| Crystal | Symmetry | Theory | Remark | Result |
|---|---|---|---|---|
| NaSc(SeO3)2 | Pnma | r2SCAN | - | hydrostatic pressure coefficient of the energy gap -22.5 meV/GPa; theoretical derivative of the band gap with respect to ln V 1.04 eV; theoretical dE_g^dir/d ln V 0.15 eV; inverse volume compressibility 46.2 GPa |
| marcasite-type RuP2 | Pnnm | r2SCAN | - | hydrostatic pressure coefficient of the energy gap -0.3 meV/GPa; theoretical derivative of the band gap with respect to ln V 0.07 eV; theoretical dE_g^dir/d ln V -1.42 eV; inverse volume compressibility 197 GPa |
| La3MnGa5O14 | P321 | r²SCAN+U | - | hydrostatic pressure coefficient of the energy gap 24.7 meV/GPa; theoretical derivative of the band gap with respect to ln V -3.59 eV; theoretical dE_g^dir/d ln V -3.57 eV; relative change in magnetic moment per unit volumetric strain, (dM/M)/(dV/V) 0.39; inverse volume compressibility 145 GPa |
| NiInGaO4 | Imma | r²SCAN+U | - | hydrostatic pressure coefficient of the energy gap 25.5 meV/GPa; theoretical derivative of the band gap with respect to ln V -4.83 eV; theoretical dE_g^dir/d ln V -4.83 eV; relative change in magnetic moment per unit volumetric strain, (dM/M)/(dV/V) 0.02; inverse volume compressibility 189 GPa |
| C8H5F | P21 | r²SCAN+rVV10 | - | hydrostatic pressure coefficient of the energy gap -150 meV/GPa; theoretical derivative of the band gap with respect to ln V 1.49 eV; theoretical dE_g^dir/d ln V 1.08 eV; inverse volume compressibility 9.9 GPa |
| Fe3OF5 | C2/m | r²SCAN+U | - | hydrostatic pressure coefficient of the energy gap -4.8 meV/GPa; theoretical derivative of the band gap with respect to ln V 0.58 eV; theoretical dE_g^dir/d ln V 0.04 eV; relative change in magnetic moment per unit volumetric strain, (dM/M)/(dV/V) 0.10; inverse volume compressibility 120 GPa |
| CsScH2As2O8 | P-1 | r2SCAN | - | hydrostatic pressure coefficient of the energy gap 75.2 meV/GPa; theoretical derivative of the band gap with respect to ln V -3.30 eV; theoretical dE_g^dir/d ln V -3.58 eV; inverse volume compressibility 43.9 GPa |
| La2GeMoO8 | I-4 | r2SCAN | - | hydrostatic pressure coefficient of the energy gap 16.5 meV/GPa; theoretical derivative of the band gap with respect to ln V -2.17 eV; theoretical dE_g^dir/d ln V -3.32 eV; inverse volume compressibility 131 GPa |
| SrAs2O4 | C2/m | r²SCAN+rVV10 | - | hydrostatic pressure coefficient of the energy gap -79.0 meV/GPa; theoretical derivative of the band gap with respect to ln V 1.81 eV; theoretical dE_g^dir/d ln V 1.24 eV; inverse volume compressibility 22.9 GPa |
| Bi4NiS7 | C2/m | r2SCAN | - | hydrostatic pressure coefficient of the energy gap -46.6 meV/GPa; theoretical derivative of the band gap with respect to ln V 1.77 eV; theoretical dE_g^dir/d ln V 1.84 eV; relative change in magnetic moment per unit volumetric strain, (dM/M)/(dV/V) 0.13; inverse volume compressibility 38.1 GPa |
| Sr2Zn2O2SeS | P3m1 | r2SCAN | - | hydrostatic pressure coefficient of the energy gap 58.8 meV/GPa; theoretical derivative of the band gap with respect to ln V -3.84 eV; theoretical dE_g^dir/d ln V -3.84 eV; inverse volume compressibility 65.3 GPa |
| Ba2SrCaTe4 | P2/m | r²SCAN+rVV10 | - | hydrostatic pressure coefficient of the energy gap -66.6 meV/GPa; theoretical derivative of the band gap with respect to ln V 2.36 eV; theoretical dE_g^dir/d ln V 2.35 eV; inverse volume compressibility 35.4 GPa |
| Ba3SiS5 | Pnma | r²SCAN+rVV10 | - | hydrostatic pressure coefficient of the energy gap -1.8 meV/GPa; theoretical derivative of the band gap with respect to ln V 0.08 eV; theoretical dE_g^dir/d ln V 0.08 eV; inverse volume compressibility 45.1 GPa |
| Sc2Te3 | P-31c | r²SCAN+rVV10 | - | hydrostatic pressure coefficient of the energy gap -77.4 meV/GPa; theoretical derivative of the band gap with respect to ln V 3.25 eV; theoretical dE_g^dir/d ln V 3.31 eV; inverse volume compressibility 42.0 GPa |
| K3RhCl6 | P21/c | r²SCAN+rVV10 | - | hydrostatic pressure coefficient of the energy gap 11.2 meV/GPa; theoretical derivative of the band gap with respect to ln V -0.27 eV; theoretical dE_g^dir/d ln V -0.23 eV; inverse volume compressibility 24.2 GPa |
| Y4C2SeS | P-6m2 | r2SCAN | - | hydrostatic pressure coefficient of the energy gap -22.4 meV/GPa; theoretical derivative of the band gap with respect to ln V 2.40 eV; theoretical dE_g^dir/d ln V 2.42 eV; inverse volume compressibility 107 GPa |
| MgCrO4 | Cmcm | r2SCAN | - | hydrostatic pressure coefficient of the energy gap 9.5 meV/GPa; theoretical derivative of the band gap with respect to ln V -0.64 eV; theoretical dE_g^dir/d ln V 0.18 eV; inverse volume compressibility 67.0 GPa |
| CaFeSn(PO4)3 | R3c | r²SCAN+U | - | hydrostatic pressure coefficient of the energy gap 38.9 meV/GPa; theoretical derivative of the band gap with respect to ln V -5.15 eV; theoretical dE_g^dir/d ln V -5.12 eV; relative change in magnetic moment per unit volumetric strain, (dM/M)/(dV/V) 0.02; inverse volume compressibility 132 GPa |
| Ag2ScF5 | Pnma | r2SCAN | - | hydrostatic pressure coefficient of the energy gap -6.2 meV/GPa; theoretical derivative of the band gap with respect to ln V 0.43 eV; theoretical dE_g^dir/d ln V 0.43 eV; inverse volume compressibility 69.2 GPa |
| BaTiSiO5 | C2/c | r2SCAN | - | hydrostatic pressure coefficient of the energy gap 24.3 meV/GPa; theoretical derivative of the band gap with respect to ln V -3.38 eV; theoretical dE_g^dir/d ln V -3.55 eV; inverse volume compressibility 139 GPa |
| K2MnH9 | P-62m | r2SCAN | - | hydrostatic pressure coefficient of the energy gap 17.8 meV/GPa; theoretical derivative of the band gap with respect to ln V -0.37 eV; theoretical dE_g^dir/d ln V -0.86 eV; inverse volume compressibility 20.9 GPa |
| ordered Ba0.75Sr0.25S | Cmmm | r²SCAN+rVV10 | - | hydrostatic pressure coefficient of the energy gap -36.9 meV/GPa; theoretical derivative of the band gap with respect to ln V 1.78 eV; theoretical dE_g^dir/d ln V 1.77 eV; inverse volume compressibility 48.2 GPa |
| Ba2P2O7 | Amm2 | r2SCAN | - | hydrostatic pressure coefficient of the energy gap 25.9 meV/GPa; theoretical derivative of the band gap with respect to ln V -1.26 eV; theoretical dE_g^dir/d ln V -1.26 eV; inverse volume compressibility 48.4 GPa |
| SiAsS | P-1 | r²SCAN+rVV10 | - | hydrostatic pressure coefficient of the energy gap 8.0 meV/GPa; theoretical derivative of the band gap with respect to ln V -0.15 eV; theoretical dE_g^dir/d ln V 0.99 eV; inverse volume compressibility 18.5 GPa |
| CdI2-type MgI2 | - | r²SCAN+rVV10 | - | hydrostatic pressure coefficient of the energy gap -135 meV/GPa; theoretical derivative of the band gap with respect to ln V 2.21 eV; theoretical dE_g^dir/d ln V -0.14 eV; inverse volume compressibility 16.4 GPa |
| NH4MnAs3S6 | R3 | r2SCAN | - | hydrostatic pressure coefficient of the energy gap -145 meV/GPa; theoretical derivative of the band gap with respect to ln V 2.86 eV; theoretical dE_g^dir/d ln V 3.05 eV; relative change in magnetic moment per unit volumetric strain, (dM/M)/(dV/V) 0.05; inverse volume compressibility 19.8 GPa |
| CaSnB2S6 | R-3 | r2SCAN | - | hydrostatic pressure coefficient of the energy gap 20.4 meV/GPa; theoretical derivative of the band gap with respect to ln V -1.08 eV; theoretical dE_g^dir/d ln V -2.37 eV; inverse volume compressibility 53.0 GPa |
| TlIO4 | I41/a | r2SCAN | - | hydrostatic pressure coefficient of the energy gap -208 meV/GPa; theoretical derivative of the band gap with respect to ln V 5.55 eV; theoretical dE_g^dir/d ln V 4.98 eV; inverse volume compressibility 26.7 GPa |
| orthorhombic perovskite PrGaO3 | - | r2SCAN | 4f levels left out | hydrostatic pressure coefficient of the energy gap 64.8 meV/GPa; theoretical derivative of the band gap with respect to ln V -11.7 eV; theoretical dE_g^dir/d ln V -9.58 eV; inverse volume compressibility 180 GPa |
| Zn2SiS4 | I-42m | r2SCAN | - | hydrostatic pressure coefficient of the energy gap 117 meV/GPa; theoretical derivative of the band gap with respect to ln V -5.88 eV; inverse volume compressibility 50.3 GPa |
| NaCl3 | Pnma | r2SCAN | - | hydrostatic pressure coefficient of the energy gap 14.0 meV/GPa; theoretical derivative of the band gap with respect to ln V -0.22 eV; theoretical dE_g^dir/d ln V -0.17 eV; inverse volume compressibility 15.4 GPa |
| C6H12N5NaO5 | P-1 | r²SCAN+rVV10 | - | hydrostatic pressure coefficient of the energy gap -55.0 meV/GPa; theoretical derivative of the band gap with respect to ln V 1.01 eV; theoretical dE_g^dir/d ln V 0.69 eV; inverse volume compressibility 18.4 GPa |